Calculated properties

Q: What does DFT (r2SCAN) give for a near-interface Ga dangling bond backed by three N, Al2SiO5 on GaN(0001) (0.9 Å into the GaN from interface 1, the Ga face, (0001), of GaN against Al2SiO5, total charge 0, reaction: Ga-H + H′2 → Ga-H′ + HH′) (remark: one path at one site in one model; only H's modes are counted; not checked against measurements)?
A: The zero-point correction to the forward barrier (with hydrogen) is -0.053 eV, the zero-point correction to the forward barrier (with deuterium) is -0.037 eV, the zero-point correction to the reverse barrier (with hydrogen) is -0.060 eV, the zero-point correction to the reverse barrier (with deuterium) is -0.042 eV, the zero-point correction to the reaction energy (with hydrogen) is 0.007 eV and the zero-point correction to the reaction energy (with deuterium) is 0.005 eV.

Q: What does DFT (r2SCAN) give for an Si2=N• dangling bond near the Si3N4/Si(001) interface (1.6 Å into the amorphous Si3N4 from interface 1, total charge -1, reaction: N-H + H in a bond of the channel → bare N + H2) (remark: one path at one site in one model; the bonds that change differ from those named; only H's modes are counted; not checked against measurements)?
A: The zero-point correction to the forward barrier (with hydrogen) is -0.185 eV, the zero-point correction to the forward barrier (with deuterium) is -0.131 eV, the zero-point correction to the reverse barrier (with hydrogen) is -0.083 eV, the zero-point correction to the reverse barrier (with deuterium) is -0.059 eV, the zero-point correction to the reaction energy (with hydrogen) is -0.102 eV and the zero-point correction to the reaction energy (with deuterium) is -0.072 eV.

Q: What does DFT (r2SCAN) give for near-interface V_O, monoclinic HfO2(001) on amorphous SiO2 (2.2 Å into the amorphous SiO2 from interface 1, total charge 0, reaction: among the atoms of Si-Si + HCl, a step that breaks Si-Si and Cl-H and forms Hf-Cl, Hf-O, Si-Cl, Si-O and Si-H) (remark: one path at one site in one model; a more direct path may be much lower; HSE06 and r2SCAN have different tops; r2SCAN's zero-point terms may not suit the hybrids; only H's modes are counted; not checked against measurements)?
A: The zero-point correction to the forward barrier (with hydrogen) is -0.085 eV, the zero-point correction to the forward barrier (with deuterium) is -0.060 eV, the zero-point correction to the reverse barrier (with hydrogen) is -0.125 eV, the zero-point correction to the reverse barrier (with deuterium) is -0.088 eV, the zero-point correction to the reaction energy (with hydrogen) is 0.040 eV and the zero-point correction to the reaction energy (with deuterium) is 0.029 eV.

Q: What does DFT (r2SCAN) give for a Si dangling bond (backed by two Si and one Ge, a centre of the Pb family) near the interface of SiO2 on strained Si0.5Ge0.5(001), lattice-matched in-plane to Si (0.9 Å into the Si0.5Ge0.5 from interface 1, total charge -1, reaction: Si-H + H in a bond of the channel → bare Si + H2) (remark: one path at one site in one model; the bonds that change differ from those named; the products have a lower arrangement; only H's modes are counted; the same calculation in HSE06 missed its lab check)?
A: The zero-point correction to the forward barrier (with hydrogen) is -0.105 eV, the zero-point correction to the forward barrier (with deuterium) is -0.074 eV, the zero-point correction to the reverse barrier (with hydrogen) is -0.055 eV, the zero-point correction to the reverse barrier (with deuterium) is -0.039 eV, the zero-point correction to the reaction energy (with hydrogen) is -0.050 eV and the zero-point correction to the reaction energy (with deuterium) is -0.035 eV.

Q: What does DFT (r2SCAN) give for an O_3≡Si• dangling-bond centre near the interface of nitrided SiO2 on Si0.75Ge0.25(110) strained to Si (6.1 Å into the amorphous SiO2 from interface 1, total charge 0, reaction: Si• + HF → Si-F + H) (remark: one path at one site in one model; the released atom ends up bonded, not free; the reactants have a lower arrangement; only H's modes are counted; not checked against measurements)?
A: The zero-point correction to the forward barrier (with hydrogen) is -0.148 eV, the zero-point correction to the forward barrier (with deuterium) is -0.104 eV, the zero-point correction to the reverse barrier (with hydrogen) is -0.086 eV, the zero-point correction to the reverse barrier (with deuterium) is -0.061 eV, the zero-point correction to the reaction energy (with hydrogen) is -0.062 eV and the zero-point correction to the reaction energy (with deuterium) is -0.044 eV.

Q: What does DFT (r2SCAN) give for a regular In-O bond near the interface of Al2O3 on cation-terminated In0.5Ga0.5As(001) (0.5 Å into the amorphous Al2O3 from interface 1, the upper cation-terminated (001) face of In0.5Ga0.5As against Al2O3, total charge 0, reaction: among the atoms of In-O + H2, a step that breaks As-In, As-In, Ga-O, In-O and H-H and forms In-O, In-O, Ga-H and O-H) (remark: one path at one site in one model; a more direct path may be much lower; the products have a lower arrangement; only H's modes are counted; not checked against measurements)?
A: The zero-point correction to the forward barrier (with hydrogen) is -0.054 eV, the zero-point correction to the forward barrier (with deuterium) is -0.038 eV, the zero-point correction to the reverse barrier (with hydrogen) is -0.129 eV, the zero-point correction to the reverse barrier (with deuterium) is -0.091 eV, the zero-point correction to the reaction energy (with hydrogen) is 0.075 eV and the zero-point correction to the reaction energy (with deuterium) is 0.053 eV.

Q: What does DFT (r2SCAN) give for an Ga3≡N• dangling bond near the Si3N4/GaN(1-100) interface (0.8 Å into the GaN from interface 1, total charge 0, reaction: N• + H2 → N-H + H) (remark: one path at one site in one model; a doubtful saddle; an end point may not be fully relaxed; no saddle lies above both ends; only H's modes are counted; not checked against measurements)?
A: The zero-point correction to the forward barrier (with hydrogen) is 0.000 eV, the zero-point correction to the forward barrier (with deuterium) is 0.000 eV, the zero-point correction to the reverse barrier (with hydrogen) is -0.017 eV, the zero-point correction to the reverse barrier (with deuterium) is -0.012 eV, the zero-point correction to the reaction energy (with hydrogen) is 0.017 eV and the zero-point correction to the reaction energy (with deuterium) is 0.012 eV.

Task: estimate the DFT (r2SCAN) result for the •Si≡Si3 defect near the HfO2/Si(001) interface (0.7 Å into the Si from interface 2, the lower (001) face of Si against HfO2, total charge -1, reaction: Si-H → H in one of that atom's back bonds) (remark: one path at one site in one model; a carrier stays in the bands, so the reacting atoms have another charge; only H's modes are counted; the same calculation in HSE06 missed its lab check).
Answer: zero-point correction to the forward barrier (with hydrogen) -0.034 eV, zero-point correction to the forward barrier (with deuterium) -0.024 eV, zero-point correction to the reverse barrier (with hydrogen) -0.035 eV, zero-point correction to the reverse barrier (with deuterium) -0.025 eV, zero-point correction to the reaction energy (with hydrogen) 0.001 eV and zero-point correction to the reaction energy (with deuterium) 0.001 eV

Task: estimate the DFT (r2SCAN) result for an O vacancy near the interface of SiO2 on polar 4H-SiC surfaces (3.5 Å into the amorphous SiO2 from interface 1, the Si face, (0001), of 4H-SiC against SiO2, total charge 0, reaction: Si-Si + NH3 → Si-NH2 + H-Si) (remark: one path at one site in one model; the bonds that change differ from those named; more than one step, with one saddle converged; only H's modes are counted, with one too many at the saddle; not checked against measurements).
Answer: zero-point correction to the forward barrier (with hydrogen) 0.003 eV, zero-point correction to the forward barrier (with deuterium) 0.002 eV, zero-point correction to the reverse barrier (with hydrogen) 0.101 eV, zero-point correction to the reverse barrier (with deuterium) 0.071 eV, zero-point correction to the reaction energy (with hydrogen) -0.098 eV and zero-point correction to the reaction energy (with deuterium) -0.070 eV

Q: What does DFT (r2SCAN) give for a Si dangling bond (backed by three Si, a centre of the Pb family) near the interface of SiO2 on Si(001), model 2 (1.1 Å into the Si from interface 1, total charge -1, reaction: Si-H → H in one of that atom's back bonds) (remark: one path at one site in one model; a carrier stays in the bands, so the reacting atoms have another charge; only H's modes are counted, with one too many at the saddle; the same calculation in HSE06 missed its lab check)?
A: The zero-point correction to the forward barrier (with hydrogen) is -0.027 eV, the zero-point correction to the forward barrier (with deuterium) is -0.019 eV, the zero-point correction to the reverse barrier (with hydrogen) is -0.004 eV, the zero-point correction to the reverse barrier (with deuterium) is -0.003 eV, the zero-point correction to the reaction energy (with hydrogen) is -0.023 eV and the zero-point correction to the reaction energy (with deuterium) is -0.016 eV.

Q: What does DFT (r2SCAN) give for oxygen vacancy (V_O) close to the interface between amorphous Hf0.5Zr0.5O2 and amorphous SiO2 (0.3 Å into the amorphous Hf0.5Zr0.5O2 from interface 1, total charge +2, reaction: H in the O vacancy + H on a nearby anion → the vacancy + H2) (remark: one path at one site in one model; may include a change elsewhere in the stack; more than one step, with one saddle converged; only H's modes are counted; not checked against measurements)?
A: The zero-point correction to the forward barrier (with hydrogen) is -0.110 eV, the zero-point correction to the forward barrier (with deuterium) is -0.077 eV, the zero-point correction to the reverse barrier (with hydrogen) is 0.031 eV, the zero-point correction to the reverse barrier (with deuterium) is 0.022 eV, the zero-point correction to the reaction energy (with hydrogen) is -0.141 eV and the zero-point correction to the reaction energy (with deuterium) is -0.099 eV.

Q: What does DFT (r2SCAN) give for the •Ge≡Ge3 defect near the GeO2/Ge(001) interface (0.9 Å into the Ge from interface 1, total charge 0, reaction: Ge-H → bare Ge + H on a nearby anion) (remark: one path at one site in one model; only H's modes are counted; not checked against measurements)?
A: The zero-point correction to the forward barrier (with hydrogen) is -0.077 eV, the zero-point correction to the forward barrier (with deuterium) is -0.055 eV, the zero-point correction to the reverse barrier (with hydrogen) is -0.156 eV, the zero-point correction to the reverse barrier (with deuterium) is -0.110 eV, the zero-point correction to the reaction energy (with hydrogen) is 0.079 eV and the zero-point correction to the reaction energy (with deuterium) is 0.056 eV.

Q: What does r²SCAN+rVV10 give for an O vacancy near the interface of amorphous Al2O3 on SnO(001) (2.7 Å into the amorphous Al2O3 from interface 1, total charge 0, reaction: the O vacancy + H2 → 2 H on its cations) (remark: one path at one site in one model; the products have a lower arrangement; only H's modes are counted; not checked against measurements)?
A: The zero-point correction to the forward barrier (with hydrogen) is 0.025 eV, the zero-point correction to the forward barrier (with deuterium) is 0.018 eV, the zero-point correction to the reverse barrier (with hydrogen) is -0.044 eV, the zero-point correction to the reverse barrier (with deuterium) is -0.031 eV, the zero-point correction to the reaction energy (with hydrogen) is 0.068 eV and the zero-point correction to the reaction energy (with deuterium) is 0.048 eV.

Q: What does DFT (r2SCAN) give for an N vacancy near the interface of Al2O3 on Al0.25Ga0.75N(0001) (4.0 Å into the Al0.25Ga0.75N from interface 1, the Ga face, (0001), of Al0.25Ga0.75N against Al2O3, total charge +1, reaction: the N vacancy + H2 → 2 H on its cations) (remark: one path at one site in one model; the H2 is bound to the site; the start was held apart, and is no minimum; a doubtful saddle; no saddle lies above both ends; only H's modes are counted; not checked against measurements)?
A: The zero-point correction to the forward barrier (with hydrogen) is 0.000 eV, the zero-point correction to the forward barrier (with deuterium) is 0.000 eV, the zero-point correction to the reverse barrier (with hydrogen) is 0.035 eV, the zero-point correction to the reverse barrier (with deuterium) is 0.025 eV, the zero-point correction to the reaction energy (with hydrogen) is -0.035 eV and the zero-point correction to the reaction energy (with deuterium) is -0.025 eV.

Q: What does rev-vdW-DF2 give for the reaction Ni(dmap)2* + H* → Ni(dmap)* + Hdmap* on Ni/Si-terminated NiSi(111) (Hdmap: 1-dimethylamino-2-propanol, dmap: 1-dimethylamino-2-propoxide) (remark: the saddle is only one stage's, and another may be higher; the barrier may be far too high, as the path may not begin at the reactant's lowest pose; DFT didn't follow the whole path)?
A: The zero-point correction to the forward barrier is -0.07 eV.